1. gas-phase conversion of GeH4 to GeH3OCH(CH3)2 via protonolysis by CH3CH(CH3)OH with release of H2: transition-state theory with Eckart tunneling on r2SCAN-D4//ωB97X-D3(BJ) (remark: the same calculation in ωB97M-V missed its lab check on rates) log10 k at 100 °C (high-pressure limit, k in cm³ molecule⁻¹ s⁻¹) -35.7, log10 k at 200 °C (high-pressure limit, k in cm³ molecule⁻¹ s⁻¹) -31.1, log10 k at 300 °C (high-pressure limit, k in cm³ molecule⁻¹ s⁻¹) -28.0, log10 k at 400 °C (high-pressure limit, k in cm³ molecule⁻¹ s⁻¹) -25.8
2. the gas-phase ligand exchange SiHCl2CH2CH3 + Zn(C2H5)2 → SiCl2(CH2CH3)2 + ZnH(C2H5): transition-state theory with Eckart tunneling on ωB97M-V//ωB97X-D3(BJ) (remark: not checked against measurements) log10 k at 100 °C (high-pressure limit, k in cm³ molecule⁻¹ s⁻¹) -32.3, log10 k at 200 °C (high-pressure limit, k in cm³ molecule⁻¹ s⁻¹) -29.0, log10 k at 300 °C (high-pressure limit, k in cm³ molecule⁻¹ s⁻¹) -26.8, log10 k at 400 °C (high-pressure limit, k in cm³ molecule⁻¹ s⁻¹) -25.2
3. gas-phase ligand exchange Sc(Me-amd)Cp2 + SiH2Cl2 → ScCp2Cl + SiH2ClN(C(CH3)(NCH3))(CH3), Me-amd: N,N'-dimethylacetamidinate: transition-state theory with Eckart tunneling on PBE0-D3(BJ)//ωB97X-D3(BJ) (remark: not checked against measurements) log10 k at 100 °C (high-pressure limit, k in cm³ molecule⁻¹ s⁻¹) -19.8, log10 k at 200 °C (high-pressure limit, k in cm³ molecule⁻¹ s⁻¹) -19.3, log10 k at 300 °C (high-pressure limit, k in cm³ molecule⁻¹ s⁻¹) -18.9, log10 k at 400 °C (high-pressure limit, k in cm³ molecule⁻¹ s⁻¹) -18.7
4. gas-phase protolysis Pt(MeCp)(CH3)2(NH2) + NH3 → Pt(MeCp)(CH3)(NH2)2 + CH4: transition-state theory with Eckart tunneling on PW6B95-D3(BJ)//ωB97X-D3(BJ) (remark: the same calculation in ωB97M-V missed its lab check on rates) log10 k at 100 °C (high-pressure limit, k in cm³ molecule⁻¹ s⁻¹) -39.1, log10 k at 200 °C (high-pressure limit, k in cm³ molecule⁻¹ s⁻¹) -33.9, log10 k at 300 °C (high-pressure limit, k in cm³ molecule⁻¹ s⁻¹) -30.4, log10 k at 400 °C (high-pressure limit, k in cm³ molecule⁻¹ s⁻¹) -27.9
5. gas-phase protolysis TaHCp2(OH)2 + H2O → TaCp2(OH)3 + H2: transition-state theory with Eckart tunneling on PW6B95-D3(BJ)//ωB97X-D3(BJ) (remark: the same calculation in ωB97M-V missed its lab check on rates) log10 k at 100 °C (high-pressure limit, k in cm³ molecule⁻¹ s⁻¹) -25.2, log10 k at 200 °C (high-pressure limit, k in cm³ molecule⁻¹ s⁻¹) -22.7, log10 k at 300 °C (high-pressure limit, k in cm³ molecule⁻¹ s⁻¹) -21.1, log10 k at 400 °C (high-pressure limit, k in cm³ molecule⁻¹ s⁻¹) -19.8
6. metathesis reaction WO2Cl2 + GeH4 → WH(O)2Cl + GeH3Cl in the gas phase: transition-state theory with Eckart tunneling on PBE0-D3(BJ)//ωB97X-D3(BJ) (remark: not checked against measurements) log10 k at 100 °C (high-pressure limit, k in cm³ molecule⁻¹ s⁻¹) -29.3, log10 k at 200 °C (high-pressure limit, k in cm³ molecule⁻¹ s⁻¹) -25.9, log10 k at 300 °C (high-pressure limit, k in cm³ molecule⁻¹ s⁻¹) -23.7, log10 k at 400 °C (high-pressure limit, k in cm³ molecule⁻¹ s⁻¹) -22.1
7. gas-phase ligand exchange Sc(Me-amd)Cp2 + BH3 → ScHCp2 + BH2N(C(CH3)(NCH3))(CH3), Me-amd: N,N'-dimethylacetamidinate: transition-state theory with Eckart tunneling on PW6B95-D3(BJ)//ωB97X-D3(BJ) (remark: not checked against measurements; the pair may be trapped as a complex) log10 k at 100 °C (high-pressure limit, k in cm³ molecule⁻¹ s⁻¹) -20.8, log10 k at 200 °C (high-pressure limit, k in cm³ molecule⁻¹ s⁻¹) -19.5, log10 k at 300 °C (high-pressure limit, k in cm³ molecule⁻¹ s⁻¹) -18.6, log10 k at 400 °C (high-pressure limit, k in cm³ molecule⁻¹ s⁻¹) -18.0
8. the gas-phase ligand exchange ZrF4 + SiCl4 → ZrClF3 + SiCl3F: transition-state theory with Eckart tunneling on PW6B95-D3(BJ)//ωB97X-D3(BJ) (remark: not checked against measurements; part of the path wasn't followed, so the barrier may be higher) log10 k at 100 °C (high-pressure limit, k in cm³ molecule⁻¹ s⁻¹) -20.5, log10 k at 200 °C (high-pressure limit, k in cm³ molecule⁻¹ s⁻¹) -19.3, log10 k at 300 °C (high-pressure limit, k in cm³ molecule⁻¹ s⁻¹) -18.4, log10 k at 400 °C (high-pressure limit, k in cm³ molecule⁻¹ s⁻¹) -17.8
9. gas-phase conversion of Ta(CH3)3Cl2 to Ta(CH3CH2O)(CH3)3Cl via protonolysis by CH3CH2OH with release of HCl: transition-state theory with Eckart tunneling on ωB97M-V//ωB97X-D3(BJ) (remark: this method missed its lab check on rates) log10 k at 100 °C (high-pressure limit, k in cm³ molecule⁻¹ s⁻¹) -17.5, log10 k at 200 °C (high-pressure limit, k in cm³ molecule⁻¹ s⁻¹) -17.0, log10 k at 300 °C (high-pressure limit, k in cm³ molecule⁻¹ s⁻¹) -16.6, log10 k at 400 °C (high-pressure limit, k in cm³ molecule⁻¹ s⁻¹) -16.3
10. gas-phase conversion of Ta(CH3)3Cl2 to Ta(CH3CH2O)(CH3)2Cl2 via protonolysis by CH3CH2OH with release of CH4: transition-state theory with Eckart tunneling on ωB97M-V//ωB97X-D3(BJ) (remark: this method missed its lab check on rates) log10 k at 100 °C (high-pressure limit, k in cm³ molecule⁻¹ s⁻¹) -19.5, log10 k at 200 °C (high-pressure limit, k in cm³ molecule⁻¹ s⁻¹) -18.7, log10 k at 300 °C (high-pressure limit, k in cm³ molecule⁻¹ s⁻¹) -18.2, log10 k at 400 °C (high-pressure limit, k in cm³ molecule⁻¹ s⁻¹) -17.7
11. gas-phase abstraction Sc(Me-amd)3 + H → Sc(CH3NC(CH2)NCH3)(Me-amd)2 + H2, Me-amd: N,N'-dimethylacetamidinate: transition-state theory with Eckart tunneling on ωB97M-V//ωB97X-D3(BJ) (remark: not checked against measurements) log10 k at 100 °C (high-pressure limit, k in cm³ molecule⁻¹ s⁻¹) -15.2, log10 k at 200 °C (high-pressure limit, k in cm³ molecule⁻¹ s⁻¹) -14.3, log10 k at 300 °C (high-pressure limit, k in cm³ molecule⁻¹ s⁻¹) -13.7, log10 k at 400 °C (high-pressure limit, k in cm³ molecule⁻¹ s⁻¹) -13.2
12. gas-phase conversion of ZrCl4 to Zr(CH3CH2O)Cl3 via protonolysis by CH3CH2OH with release of HCl: transition-state theory with Eckart tunneling on PW6B95-D3(BJ)//ωB97X-D3(BJ) (remark: the same calculation in ωB97M-V missed its lab check on rates) log10 k at 100 °C (high-pressure limit, k in cm³ molecule⁻¹ s⁻¹) -14.5, log10 k at 200 °C (high-pressure limit, k in cm³ molecule⁻¹ s⁻¹) -14.5, log10 k at 300 °C (high-pressure limit, k in cm³ molecule⁻¹ s⁻¹) -14.4, log10 k at 400 °C (high-pressure limit, k in cm³ molecule⁻¹ s⁻¹) -14.3
13. gas-phase protolysis SiH(N(CH3)2)(NH2)2 + NH3 → Si(N(CH3)2)(NH2)3 + H2: transition-state theory with Eckart tunneling on CCSD(T)//ωB97X-D3(BJ) (remark: the same calculation in ωB97M-V missed its lab check on rates) log10 k at 100 °C (high-pressure limit, k in cm³ molecule⁻¹ s⁻¹) -35.6, log10 k at 200 °C (high-pressure limit, k in cm³ molecule⁻¹ s⁻¹) -31.2, log10 k at 300 °C (high-pressure limit, k in cm³ molecule⁻¹ s⁻¹) -28.3, log10 k at 400 °C (high-pressure limit, k in cm³ molecule⁻¹ s⁻¹) -26.1
14. gas-phase protolysis Mo((CH3)3CN)2(N(CH3)2)2 + CH3CH(CH3)OH → Mo(CH3CH(CH3)O)((CH3)3CN)2(N(CH3)2) + HN(CH3)2: transition-state theory with Eckart tunneling on r2SCAN-D4//ωB97X-D3(BJ) (remark: the same calculation in ωB97M-V missed its lab check on rates) log10 k at 100 °C (high-pressure limit, k in cm³ molecule⁻¹ s⁻¹) -18.0, log10 k at 200 °C (high-pressure limit, k in cm³ molecule⁻¹ s⁻¹) -17.9, log10 k at 300 °C (high-pressure limit, k in cm³ molecule⁻¹ s⁻¹) -17.8, log10 k at 400 °C (high-pressure limit, k in cm³ molecule⁻¹ s⁻¹) -17.7
15. the gas-phase protolysis CrO2Cl2 + CH3OH → CrO2(CH3O)Cl + HCl: transition-state theory with Eckart tunneling on ωB97M-V//ωB97X-D3(BJ) (remark: this method missed its lab check on rates) log10 k at 100 °C (high-pressure limit, k in cm³ molecule⁻¹ s⁻¹) -22.7, log10 k at 200 °C (high-pressure limit, k in cm³ molecule⁻¹ s⁻¹) -20.9, log10 k at 300 °C (high-pressure limit, k in cm³ molecule⁻¹ s⁻¹) -19.7, log10 k at 400 °C (high-pressure limit, k in cm³ molecule⁻¹ s⁻¹) -18.8
16. gas-phase conversion of SiH2Cl2 to SiHBrCl2 via protonolysis by HBr with release of H2: transition-state theory with Eckart tunneling on ωB97M-V//ωB97X-D3(BJ) (remark: this method missed its lab check on rates) log10 k at 100 °C (high-pressure limit, k in cm³ molecule⁻¹ s⁻¹) -34.4, log10 k at 200 °C (high-pressure limit, k in cm³ molecule⁻¹ s⁻¹) -29.8, log10 k at 300 °C (high-pressure limit, k in cm³ molecule⁻¹ s⁻¹) -26.8, log10 k at 400 °C (high-pressure limit, k in cm³ molecule⁻¹ s⁻¹) -24.7